Computed values

optPBE-vdW run on Ti2CrN [R3m, #160] finished: formation energy per atom = -0.8 eV/atom
HSE06 run on UGeO4 [I41/amd, #141] (remark: doubtful) finished: computed energy gap = 2.7 eV
rSCAN run on PdNiGe2 [P21/m, #11] finished: mean density of states in a window of roughly ±0.2 eV centred on E_F = 0.325 states/eV per atom
vdW-DF2 run on KAgO2 [C2/c] finished: volume = 21 Å³/atom